compound & theory & remark & result \\
\hline
a-HfO$_2$-Sc$_2$O$_3$ (molar ratio 95.3:4.7) & r2SCAN+rVV10 & a learned potential made the glass & density ρ 9.039 g/cm^3; modulus of elasticity 144 GPa; ⟨CN_cation⟩ 6.40; mean bond length 2.103 Å; formation energy -3.74 eV atom⁻¹ \\
a-Hf$_{0.67}$Si$_{0.21}$Al$_{0.12}$O$_{1.8}$N$_{0.09}$ & r2SCAN+rVV10 & a learned potential made the glass & density ρ 7.427 g/cm^3; modulus of elasticity 138 GPa; ⟨CN_cation⟩ 5.55; mean bond length 2.010 Å; formation energy -3.37 eV atom⁻¹ \\
a-ZrO$_2$-Ta$_2$O$_5$ (molar ratio 81.7:18.3) & r2SCAN+rVV10 & a learned potential made the glass & density ρ 6.336 g/cm^3; modulus of elasticity 119 GPa; ⟨CN_cation⟩ 6.30; mean bond length 2.091 Å; formation energy -3.44 eV atom⁻¹ \\
a-Se$_{48}$Te$_{29}$Ge$_{23}$ & r2SCAN+rVV10 & a learned potential made the glass & density ρ 4.654 g/cm^3; modulus of elasticity 15.3 GPa; mean number of nearest neighbours 2.49; mean bond length 2.483 Å; formation energy -0.0879 eV atom⁻¹ \\
a-SiO$_2$-Al$_2$O$_3$ (molar ratio 68.4:31.6) & a learned potential & - & density ρ 2.455 g/cm^3; total atom concentration 73.25 atoms/nm³; ⟨CN_cation⟩ 4.137 \\
amorphous Ga23Ge12Se65 & r2SCAN+rVV10 & a learned potential made the glass & density ρ 4.453 g/cm^3; modulus of elasticity 23.3 GPa; mean bond length 2.411 Å; formation energy -0.403 eV atom⁻¹ \\
a-La$_2$O$_3$-Ta$_2$O$_5$ (molar ratio 50:50) & r2SCAN+rVV10 & a learned potential made the glass & density ρ 7.261 g/cm^3; modulus of elasticity 88.1 GPa; ⟨CN_cation⟩ 6.58; mean bond length 2.272 Å; formation energy -3.45 eV atom⁻¹ \\
amorphous Hf70Sr19Zr11 oxide & r2SCAN+rVV10 & a learned potential made the glass & density ρ 7.828 g/cm^3; modulus of elasticity 117 GPa; ⟨CN_cation⟩ 6.33; mean bond length 2.208 Å; formation energy -3.67 eV atom⁻¹ \\
a-Zr$_{0.58}$Hf$_{0.42}$O$_{1.29}$N$_{0.48}$ & r2SCAN+rVV10 & a learned potential made the glass & density ρ 7.312 g/cm^3; modulus of elasticity 153 GPa; ⟨CN_cation⟩ 6.17; mean bond length 2.142 Å; formation energy -3.10 eV atom⁻¹ \\
a-Sb$_{45}$Te$_{40}$Si$_{15}$ & r2SCAN+rVV10 & a learned potential made the glass & density ρ 5.455 g/cm^3; modulus of elasticity 25.3 GPa; mean number of nearest neighbours 2.87; mean bond length 2.768 Å; formation energy 0.0622 eV atom⁻¹ \\
a-Te$_{60}$Ge$_{18}$Si$_{16}$Sn$_6$ & r2SCAN+rVV10 & a learned potential made the glass & density ρ 4.979 g/cm^3; modulus of elasticity 21.4 GPa; mean number of nearest neighbours 2.76; mean bond length 2.652 Å; formation energy 0.00861 eV atom⁻¹ \\
a-In$_2$O$_3$-SiO$_2$-MgO (molar ratio 47.1:44.1:8.8) & r2SCAN+rVV10 & a learned potential made the glass & density ρ 5.319 g/cm^3; modulus of elasticity 90.0 GPa; ⟨CN_cation⟩ 5.08; mean bond length 2.019 Å; formation energy -2.23 eV atom⁻¹ \\
amorphous Hf78Si17Zr5 oxide & r2SCAN+rVV10 & a learned potential made the glass & density ρ 8.041 g/cm^3; modulus of elasticity 130 GPa; ⟨CN_cation⟩ 5.96; mean bond length 2.055 Å; formation energy -3.58 eV atom⁻¹ \\
amorphous Al63Zr37 oxynitride with 41% N & r2SCAN+rVV10 & a learned potential made the glass & density ρ 4.176 g/cm^3; modulus of elasticity 160 GPa; ⟨CN_cation⟩ 4.86; mean bond length 1.985 Å; formation energy -2.53 eV atom⁻¹ \\
amorphous La40Sr36Zr24 oxide & r2SCAN+rVV10 & a learned potential made the glass & density ρ 5.419 g/cm^3; modulus of elasticity 79.2 GPa; ⟨CN_cation⟩ 6.14; mean bond length 2.408 Å; formation energy -3.49 eV atom⁻¹ \\
amorphous Al59Y28Zr13 oxide & r2SCAN+rVV10 & a learned potential made the glass & density ρ 4.130 g/cm^3; modulus of elasticity 133 GPa; ⟨CN_cation⟩ 5.35; mean bond length 2.030 Å; formation energy -3.47 eV atom⁻¹ \\
a-Ca$_{0.4}$Si$_{0.38}$Al$_{0.22}$O$_{0.86}$N$_{0.42}$ & r2SCAN+rVV10 & a learned potential made the glass & density ρ 2.914 g/cm^3; modulus of elasticity 107 GPa; ⟨CN_cation⟩ 4.85; mean bond length 2.079 Å; formation energy -2.56 eV atom⁻¹ \\
a-Al$_2$O$_3$-B$_2$O$_3$-Na$_2$O-SiO$_2$ (molar ratio 38.4:20.5:19.6:21.4) & r2SCAN+rVV10 & a learned potential made the glass & density ρ 2.495 g/cm^3; modulus of elasticity 64.9 GPa; ⟨CN_cation⟩ 4.27; mean bond length 1.899 Å; formation energy -2.87 eV atom⁻¹ \\
amorphous Si65Ba35 oxynitride with 54% N & r2SCAN+rVV10 & a learned potential made the glass & density ρ 4.038 g/cm^3; modulus of elasticity 83.8 GPa; ⟨CN_cation⟩ 5.18; mean bond length 2.291 Å; formation energy -2.06 eV atom⁻¹ \\
a-Se$_{50}$S$_{26}$Sb$_{24}$ & r2SCAN+rVV10 & a learned potential made the glass & density ρ 4.357 g/cm^3; modulus of elasticity 17.4 GPa; mean bond length 2.483 Å; formation energy -0.0560 eV atom⁻¹ \\
a-TiO$_2$-SiO$_2$-HfO$_2$ (21 mol% SiO$_2$ and 12 mol% HfO$_2$, balance TiO$_2$) & r2SCAN+rVV10 & a learned potential made the glass & density ρ 4.201 g/cm^3; modulus of elasticity 112 GPa; ⟨CN_cation⟩ 5.33; mean bond length 1.910 Å; formation energy -3.26 eV atom⁻¹ \\
a-Se$_{37}$Ge$_{33}$Te$_{30}$ & r2SCAN+rVV10 & a learned potential made the glass & density ρ 4.828 g/cm^3; modulus of elasticity 19.8 GPa; mean number of nearest neighbours 2.67; mean bond length 2.505 Å; formation energy -0.0859 eV atom⁻¹ \\
a-SiO$_2$-CaO (molar ratio 95:5) & r2SCAN+rVV10 & a learned potential made the glass & density ρ 2.338 g/cm^3; modulus of elasticity 67.8 GPa; ⟨CN_cation⟩ 4.05; mean bond length 1.669 Å; formation energy -2.98 eV atom⁻¹ \\
amorphous Si25Ti13Al5Te57 oxide & r2SCAN+rVV10 & a learned potential made the glass & density ρ 4.465 g/cm^3; modulus of elasticity 54.0 GPa; ⟨CN_cation⟩ 4.18; mean bond length 1.858 Å; formation energy -1.93 eV atom⁻¹ \\
amorphous Fe$_{65}$Nb$_{20}$B$_{15}$ alloy & DFT (r2SCAN) & a learned potential made the glass & density ρ 7.729 g/cm^3; mean number of nearest neighbours 12.1; mean bond length 2.580 Å; formation energy 0.0646 eV atom⁻¹ \\
amorphous Ta$_{38}$Ti$_{37}$Ni$_{25}$ alloy & DFT (r2SCAN) & a learned potential made the glass & density ρ 10.56 g/cm^3; mean number of nearest neighbours 12.5; mean bond length 2.839 Å; formation energy -0.0447 eV atom⁻¹ \\
amorphous In59Ge28Zn13 oxide & r2SCAN+rVV10 & a learned potential made the glass & density ρ 6.120 g/cm^3; modulus of elasticity 99.6 GPa; ⟨CN_cation⟩ 5.21; mean bond length 2.049 Å; formation energy -1.76 eV atom⁻¹ \\
a-Al$_2$O$_3$-HfO$_2$ (molar ratio 55:45) & r2SCAN+rVV10 & a learned potential made the glass & density ρ 5.414 g/cm^3; modulus of elasticity 147 GPa; ⟨CN_cation⟩ 5.08; mean bond length 1.914 Å; formation energy -3.36 eV atom⁻¹ \\
a-HfO$_2$-SiO$_2$ (41 mol% SiO$_2$, balance HfO$_2$) & r2SCAN+rVV10 & a learned potential made the glass & density ρ 6.307 g/cm^3; modulus of elasticity 104 GPa; ⟨CN_cation⟩ 5.30; mean bond length 1.953 Å; formation energy -3.36 eV atom⁻¹ \\
amorphous Mo78Cu17Si5 & DFT (r2SCAN) & a learned potential made the glass & density ρ 9.523 g/cm^3; mean number of nearest neighbours 12.6; mean bond length 2.810 Å; formation energy 0.284 eV atom⁻¹ \\
a-Al$_{0.81}$La$_{0.19}$O$_{1.07}$N$_{0.29}$ & r2SCAN+rVV10 & a learned potential made the glass & density ρ 3.941 g/cm^3; modulus of elasticity 135 GPa; ⟨CN_cation⟩ 4.70; mean bond length 2.016 Å; formation energy -2.89 eV atom⁻¹ \\
a-Se$_{59}$Sb$_{32}$Ge$_9$ & r2SCAN+rVV10 & a learned potential made the glass & density ρ 5.012 g/cm^3; modulus of elasticity 18.3 GPa; mean number of nearest neighbours 2.58; mean bond length 2.585 Å; formation energy -0.186 eV atom⁻¹ \\